First-principles data

We ran LAK on r²SCAN geometries on a Ga atom (bonded to 5 O at 1.85 to 2.21 Å) in amorphous gallium-zinc oxide (5:1 Ga:Zn) (no defects, quench #5) (remark: such values missed their lab check; a learned potential made the glass) and found that its ⁷¹Ga quadrupole coupling constant (C_Q) is -22.4 MHz.
We ran LAK on r²SCAN geometries on a Ga atom (bonded to 4 O at 1.83 to 1.88 Å) (the 2nd highest in coupling of 5 such) in amorphous phase of In-Ga-Zn-O with 2:3:1 cation stoichiometry (no defects, quench #3) (remark: such values missed their lab check; a learned potential made the glass) and found that its ⁷¹Ga quadrupole coupling constant (C_Q) is 14.6 MHz.
We ran HSE06 on r²SCAN geometries on a Ga atom (neighbours O at 1.79, 1.83 and 1.88 Å; H at 1.65 Å; nearest metal Ga at 2.96 Å; 1.65 Å from the defect) at an O vacancy holding two H (charge +2; as one H on metal and a hydroxyl; the missing O was bonded to 2 Ga; nearest metals Ga at 1.8 Å, Ga at 2.0 Å, Ga at 2.7 Å, In at 3.3 Å and In at 3.5 Å) in amorphous indium-gallium oxide (1:2 In:Ga) (remark: such values missed their lab check; a learned potential made the glass; the sign means little, as η is near 1) and found that its ⁷¹Ga quadrupole coupling constant (C_Q) is 24.4 MHz and its asymmetry parameter of the nuclear quadrupole interaction is 0.98.
When a Ga atom (bonded to 4 O; 2.89 Å from the defect) at an O vacancy with one H 2.6 Å away (charge -1; as H on metal; the missing O was bonded to 1 In and 2 Ga; the metals nearest to the vacant site are Ga at 1.4 Å, In at 1.9 Å, Ga at 2.1 Å, Zn at 3.1 Å and Ga at 3.4 Å) in amorphous phase of In-Ga-Zn-O with 1:4:1 cation stoichiometry is calculated with HSE06 on r²SCAN geometries (remark: such values missed their lab check; a learned potential made the glass; metals trap two of the electrons, and in HSE06 such forms are almost never as stable as charge +1), the ⁷¹Ga quadrupole coupling constant (C_Q) is 16.0 MHz.